amorphous indium gallium zinc oxide with an atomic ratio of In:Ga:Zn = 2:1:1, O atom (bonded to 3 In and 1 Ga; 2.48 Å from the defect) at an O vacancy with one H 3.4 Å away (charge -1; as H on metal; the missing O was bonded to 3 In and 1 Zn; the metals nearest to the vacant site are Ga at 1.6 Å, In at 1.7 Å, In at 2.4 Å, Zn at 3.0 Å and In at 3.6 Å) by LAK on r²SCAN geometries (remark: such values missed their lab check; a learned potential made the glass; metals trap two of the electrons, and in HSE06 such forms are almost never as stable as charge +1) → ¹⁷O quadrupole coupling constant (C_Q) 3.31 MHz